Q: What does r²SCAN give for CaZnAl3 (space group I-4m2, No. 119)?
A: The permittivity at 633 nm (ε1) is 6.5 and the permittivity at 633 nm (ε2) is 31.